Simulation summary

Q: What does ωB97M-V//ωB97X-D3(BJ) give for gaseous CHF2I (name: difluoroiodomethane)?
A: The contribution of iodine 5p atomic orbitals to the molecular orbital holding the excess electron in the dissociated anion is 95 % and the root-mean-square radius of the orbital occupied by the excess electron in the dissociated anion is 1.7 Å.

Q: What does ωB97M-V//ωB97X-D3(BJ) give for gaseous C2H5I (name: iodoethane)?
A: The contribution of iodine 5p atomic orbitals to the molecular orbital holding the excess electron in the dissociated anion is 99 % and the root-mean-square radius of the orbital occupied by the excess electron in the dissociated anion is 1.6 Å.